Computed values

Q: What does vdW-DF3-opt1 give for orthorhombic ZnHf$_3$O in Cmcm?
A: The DOS within ~0.2 eV of E$_F$ is 0.618 states/eV per atom.